{"formula": "NaAgO2", "sg": "C2/m", "case": "+3% shear strain between [010] and [100]", "xc": "DFT (PBEsol)", "energy difference ΔE with respect to the unstrained lattice [meV per atom]": 0.600, "shear stress τ [GPa]": 0.488}
{"formula": "MoSSe", "sg": "P-6m2", "case": "+1.5% biaxial strain in the (0001) plane", "xc": "DFT-LDA", "energy difference ΔE with respect to the unstrained lattice [meV per atom]": 6.408, "average in-plane stress (tensile positive) [GPa]": 3.752}
{"formula": "Al6CoRhRu4", "sg": "P4mm", "case": "+2.25% (001) biaxial strain, out-of-plane dimension fixed", "xc": "PET-OMat-S (machine-learned potential)", "energy difference ΔE with respect to the unstrained lattice [meV per atom]": 17.14, "average in-plane stress (tensile positive) [GPa]": 8.753}
{"formula": "wurtzite AlN", "sg": "P63mc", "case": "-1.5% uniaxial strain along [11-20]", "xc": "rev-vdW-DF2", "energy difference ΔE with respect to the unstrained lattice [meV per atom]": 2.481, "stress along the uniaxial loading direction (positive for tension) [GPa]": -5.095}
{"formula": "Fe2C", "sg": "Pnnm", "case": "+1.5% biaxial strain in the (100) plane", "xc": "SevenNet-l3i5 (machine-learned potential)", "energy difference ΔE with respect to the unstrained lattice [meV per atom]": 2.439, "average in-plane stress (tensile positive) [GPa]": 2.696}
{"formula": "AlIrRuTi", "sg": "P4mm", "case": "ε_biax = +2.4% in the (110) plane", "xc": "DFT (PBEsol)", "energy difference ΔE with respect to the unstrained lattice [meV per atom]": 20.81, "average in-plane stress (tensile positive) [GPa]": 9.798}
{"formula": "calcite-type SrCO3", "case": "+3% strain along the [1-100] axis, no transverse cell relaxation", "xc": "SevenNet-l3i5+D3(BJ) (machine-learned potential)", "energy difference ΔE with respect to the unstrained lattice [meV per atom]": 4.592, "stress along the uniaxial loading direction (positive for tension) [GPa]": 3.295}
{"formula": "AlZnScO4", "sg": "R3m", "case": "ε_biax = -0.75% in the (0001) plane", "xc": "PET-OMat-S (machine-learned potential)", "energy difference ΔE with respect to the unstrained lattice [meV per atom]": 1.154, "average in-plane stress (tensile positive) [GPa]": -2.236}
{"formula": "Sn4InPdY2", "sg": "P4/mmm", "case": "+3% strain along the [110] axis, no transverse cell relaxation", "xc": "PET-OMat-S (machine-learned potential)", "energy difference ΔE with respect to the unstrained lattice [meV per atom]": 6.076, "stress along the uniaxial loading direction (positive for tension) [GPa]": 2.576}
{"formula": "ScGaLu2O6", "sg": "P-6m2", "case": "+3% uniaxial strain parallel to [1-100]", "xc": "PET-MAD-S 1.6 (machine-learned potential)", "energy difference ΔE with respect to the unstrained lattice [meV per atom]": 6.267, "stress along the uniaxial loading direction (positive for tension) [GPa]": 5.374}
{"formula": "AlGa2InO6", "sg": "Cm", "case": "ε_biax = +1.5% in the (010) plane", "xc": "SevenNet-l3i5 (machine-learned potential)", "energy difference ΔE with respect to the unstrained lattice [meV per atom]": 4.669, "average in-plane stress (tensile positive) [GPa]": 4.231}
{"formula": "Zn3CdSe3Te", "sg": "Cm", "case": "-3.6% strain along the [010] axis, no transverse cell relaxation", "xc": "DFT (PBEsol)", "energy difference ΔE with respect to the unstrained lattice [meV per atom]": 9.783, "stress along the uniaxial loading direction (positive for tension) [GPa]": -3.360}
{"formula": "cubic perovskite CdCsF3", "sg": "Pm-3m", "case": "+1% uniaxial strain parallel to [110]", "xc": "DFT (PBEsol)", "energy difference ΔE with respect to the unstrained lattice [meV per atom]": 0.238, "stress along the uniaxial loading direction (positive for tension) [GPa]": 0.621}
{"formula": "AlSc3N4", "sg": "Cmmm", "case": "+1% uniaxial strain parallel to [001]", "xc": "CHGNet 0.3.0 (machine-learned potential)", "energy difference ΔE with respect to the unstrained lattice [meV per atom]": 0.715, "stress along the uniaxial loading direction (positive for tension) [GPa]": 1.863}
{"formula": "cubic MoNa2O4", "case": "+1% uniaxial strain parallel to [001]", "xc": "LAK", "energy difference ΔE with respect to the unstrained lattice [meV per atom]": 0.416, "stress along the uniaxial loading direction (positive for tension) [GPa]": 1.049}
{"formula": "ZnCdO2", "sg": "R3m", "case": "ε_biax = +1% in the (0001) plane", "xc": "DFT (PBEsol)", "energy difference ΔE with respect to the unstrained lattice [meV per atom]": 1.165, "average in-plane stress (tensile positive) [GPa]": 1.460}
{"formula": "IrLaBa2O6", "sg": "R-3", "case": "ε_biax = +1.2% in the (0001) plane", "xc": "PET-OMat-S (machine-learned potential)", "energy difference ΔE with respect to the unstrained lattice [meV per atom]": 2.520, "average in-plane stress (tensile positive) [GPa]": 2.061}
{"formula": "WPI", "case": "nanosheet, under an in-plane biaxial strain of +3%", "xc": "DFT (PBE)", "energy difference ΔE with respect to the unstrained lattice [meV per atom]": 16.10, "avg. in-plane σ_2D (tension > 0) [N/m]": 2.500}
{"formula": "GaInP2", "sg": "P3m1", "case": "+5.4% [1-100]/[11-20] shear strain", "xc": "r2SCAN meta-GGA", "energy difference ΔE with respect to the unstrained lattice [meV per atom]": 8.806, "shear stress τ [GPa]": 2.259}
{"formula": "NiO", "sg": "P4_2/mmc", "case": "+2% uniaxial strain parallel to [100]", "xc": "DFT-LDA", "energy difference ΔE with respect to the unstrained lattice [meV per atom]": 2.727, "stress along the uniaxial loading direction (positive for tension) [GPa]": 4.724}
{"formula": "Ti2TaNbN4", "sg": "P2/m", "case": "+2.4% shear strain between [001] and [010]", "xc": "PET-MAD-S 1.6 (machine-learned potential)", "energy difference ΔE with respect to the unstrained lattice [meV per atom]": 2.446, "shear stress τ [GPa]": 3.239}
{"formula": "WMoSe4", "case": "sheet, +1% biaxial strain in its plane", "xc": "GFN1-xTB (tight binding)", "energy difference ΔE with respect to the unstrained lattice [meV per atom]": 2.122, "avg. in-plane σ_2D (tension > 0) [N/m]": 1.043}
{"formula": "chalcopyrite GaCuTe2", "sg": "I-42d", "case": "+1.6% (001) biaxial strain, out-of-plane dimension fixed", "xc": "DFT (PBE)", "energy difference ΔE with respect to the unstrained lattice [meV per atom]": 4.671, "average in-plane stress (tensile positive) [GPa]": 1.575}
{"formula": "cubic antiperovskite Li3OCl", "case": "+2.25% (111) biaxial strain, out-of-plane dimension fixed", "xc": "DFT (PBEsol)", "energy difference ΔE with respect to the unstrained lattice [meV per atom]": 4.135, "average in-plane stress (tensile positive) [GPa]": 2.929}